{"formula": "melt-quenched amorphous InGaZnO4 (quench rate 270 K/ps)", "case": "O atom (neighbours Zn at 1.91 Å (which has 4 O), Zn at 1.95 Å (3 O), Zn at 2.05 Å (4 O), In at 2.23 Å (5 O); 2.68 Å from the defect) at an O vacancy (charge 0; the missing O was bonded to 2 In, 1 Ga and 1 Zn; nearest metals Ga at 1.6 Å, In at 1.9 Å, Zn at 2.0 Å, In at 2.3 Å and In at 3.6 Å), 1 eV smearing, energy calibration from the experimental ZnO peak position", "xc": "r2SCAN with a full core hole", "remark": "not checked against measurements; a learned potential made the glass", "oxygen K-edge photoabsorption cross section at peak 1 of 2 [Mb]": 1.12, "peak absorption cross section at the oxygen K edge (2nd peak out of 2) [Mb]": 0.42}
{"formula": "COS adsorbate on a hydroxylated α-Al2O3(0001) surface with a bridging OH coverage of 15.3 per nm²", "case": "non-dissociative adsorption, θ = 0.73 nm⁻²", "xc": "r2SCAN+rVV10", "energy cost of deforming the surface to its adsorbed geometry [eV]": 0.00, "adsorbate distortion energy [eV]": 0.01, "interaction energy of the strained adsorbate and surface in the distortion/interaction analysis [eV]": -0.35, "nonlocal correlation contribution to the adsorption energy (dispersion) [eV]": -0.17, "change in zero-point energy upon adsorption [eV]": 0.01, "ω_max of the adsorbate (harmonic) [cm^-1]": 2113}
{"formula": "the reaction AlBr* + H* → Al* + HBr* on W(110)", "xc": "optB88-vdW//rev-vdW-DF2", "remark": "this method puts whole depositions too far uphill", "energy change of the surface reaction, each species adsorbed on its own [eV]": 2.17}
{"formula": "3-layer stack of GaS in AbbA BccB CbbC stacking", "case": "stacking listed bottom to top, anions in uppercase", "xc": "rev-vdW-DF2 with spin-orbit coupling", "remark": "not checked against measurements", "E_VBM − E_vac (top-side vacuum, k at 0.13 of Γ→K) [eV]": -6.004, "wavefunction weight on layer 1 from the bottom at the valence band edge E_v [%]": 25, "wavefunction weight on layer 2 from the bottom at the valence band edge E_v [%]": 51, "wavefunction weight on layer 3 from the bottom at the valence band edge E_v [%]": 24, "conduction band edge at Γ with respect to the vacuum level above the slab [eV]": -4.150, "layer 1 character of the conduction-band minimum (bottom layer = 1) [%]": 31}
{"formula": "the gas-phase reaction Mo(CH2CHCH2)Cp(CO)2 → MoCp(CO)2 + CH2CHCH2", "xc": "a collision-limit estimate on r2SCAN-D4//PBE0-D3(BJ) with Lindemann falloff", "remark": "not checked against measurements; a ground state's spin is unsure", "log10 of an upper bound on the rate constant in s⁻¹ at 300 °C, in 100 Pa of N2": -8.1}
{"formula": "monoclinic (P21/c) Hf0.5Zr0.5O2 with Al on 6.25% of the cation sites and compensating vacancies on 1.56% of the O sites", "case": "clamped to the polar phase's (111) plane at +1% biaxial strain, in its own lowest orientation, one quasi-random Hf15Zr15Al2O63 cell", "xc": "r2SCAN+rVV10", "remark": "not checked against measurements; the monoclinic phase is strongly distorted", "calculated electronic band gap (counting any defect levels) [eV]": 4.37}
{"formula": "Cu at the (11-21)[1-100] symmetric tilt grain boundary in hcp Ru", "case": "1.19 solute atoms per nm²", "xc": "RPBE", "remark": "the same calculation in r2SCAN missed its lab check", "minimum segregation energy over all sites, relative to the most stable bulk Ru site (negative if bound) [eV]": -0.50}
{"formula": "clean Si(100)-p(2×2) surface with asymmetric dimers", "case": "C atom (in CH3; bonded to 3 H, and to Si of the surface) of reacted BMe3 (split into C2H6B (on Si) and CH3 (on Si)), surface coverage 0.85 nm⁻²", "xc": "PBEsol ΔSCF on r2SCAN+rVV10 geometries", "remark": "not checked against measurements; other products may be lower", "core-level C 1s binding-energy shift (relative to C bonded to 3 H and B in gaseous BMe3) [eV]": -1.06}
{"formula": "tetragonal P4mm BaTiO3(001) ferroelectric capacitor with Fe(001) electrodes under short-circuit boundary conditions", "case": "17 cation planes thick, ending in BaO, bcc Fe strained to fit the film, abrupt single-domain model, planes counted from the interface that the polarization points away from", "xc": "r2SCAN+rVV10", "remark": "not checked against measurements", "out-of-plane polar cation–anion displacement in cation layer 1 [Å]": 0.30, "out-of-plane polar cation–anion displacement in cation layer 2 [Å]": 0.11, "out-of-plane polar cation–anion displacement in cation layer 3 [Å]": 0.14, "out-of-plane polar cation–anion displacement in cation layer 4 [Å]": 0.13, "out-of-plane polar cation–anion displacement in cation layer 5 [Å]": 0.11, "out-of-plane polar cation–anion displacement in cation layer 6 [Å]": 0.13}
{"formula": "NH2- and NH-covered beta-phase Si3N4(0001) (6.0 and 6.0 per nm², respectively)", "case": "F atom (bonded to Si; F-Si 1.65 Å; one of 2 alike) of intact adsorbed SiF4, surface coverage 0.67 nm⁻²", "xc": "HSE06 ΔSCF on r2SCAN+rVV10 geometries", "remark": "its lab check passed, but had no case like this", "binding energy E_b of the fluorine 1s level with respect to the vacuum level of the surface without adsorbates (calibrated to one measured line) [eV]": 689.43}
{"formula": "cubic C", "sg": "#227", "case": "substitutional Bi, charge state +1, free-carrier scattering neglected", "xc": "HSE06 (partly with r2SCAN force constants) + T-matrix and Boltzmann transport", "remark": "the same calculation in r2SCAN missed its lab check on dopants that give free carriers; rough, as it's largely extrapolated to long waves; from a small supercell, whose images affect the defect strongly", "κ_L at 300 K with 1 × 10²¹ defects/cm³ [W m⁻¹ K⁻¹]": 85.2}
{"formula": "ZrCl4 on the bare (10-10) surface of wurtzite ZnO", "case": "non-dissociative adsorption, θ = 0.75 nm⁻²", "xc": "r2SCAN+rVV10", "min. d(Cl–Zn), adsorbate Cl to surface Zn [Å]": 2.32, "min. d(Zr–O), adsorbate Zr to surface O [Å]": 2.02, "largest change in zirconium-chlorine bond length on adsorption [Å]": 0.282}
{"formula": "fluorine–copper neutral-atom pair in isolation", "case": "most stable electronic state found within the spin-unrestricted approach", "xc": "scalar-relativistic r2SCAN", "net number of unpaired spins at a separation of 1 Å": 0.00, "net number of unpaired spins at a separation of 1.1 Å": 0.00, "net number of unpaired spins at a separation of 1.2 Å": 0.00, "net number of unpaired spins at a separation of 1.3 Å": 0.00, "net number of unpaired spins at a separation of 1.4 Å": 0.00, "net number of unpaired spins at a separation of 1.5 Å": 0.00}
{"formula": "near-interface oxygen vacancy in a-ZrO2/a-SiO2", "case": "0.3 Å into the amorphous ZrO2 from interface 1, total charge 0, reaction: the O vacancy + H2 → 2 H on its cations", "xc": "HISS", "remark": "one path at one site in one model; the H2 is bound to the site; not checked against measurements", "activation energy for the reverse reaction, E_a,r [eV]": 1.49}
{"formula": "amorphous In-Ga-Zn oxide (In:Ga:Zn = 1:4:1)", "case": "O atom (bonded to 1 In and 2 Ga at 1.87 to 2.08 Å), defect-free, quenched sample 2", "xc": "LAK on r2SCAN geometries", "remark": "such values missed their lab check; a learned potential made the glass", "nuclear quadrupole coupling constant C_Q of ¹⁷O [MHz]": 5.29}
{"formula": "cubic Al", "sg": "#225", "case": "constant hydrostatic P = 4 GPa, tension ∥ [111], other σ_ij relaxed, σ and ε referenced to the state under P alone", "xc": "DFT (r2SCAN)", "separation of the neighboring aluminum atoms pulled apart most under tensile loading to 0% strain [Å]": 2.783, "separation of the neighboring aluminum atoms pulled apart most under tensile loading to 1% strain [Å]": 2.800, "separation of the neighboring aluminum atoms pulled apart most under tensile loading to 2.5% strain [Å]": 2.824, "separation of the neighboring aluminum atoms pulled apart most under tensile loading to 5% strain [Å]": 2.867, "separation of the neighboring aluminum atoms pulled apart most under tensile loading to 7.5% strain [Å]": 2.910, "separation of the neighboring aluminum atoms pulled apart most under tensile loading to 10% strain [Å]": 2.955}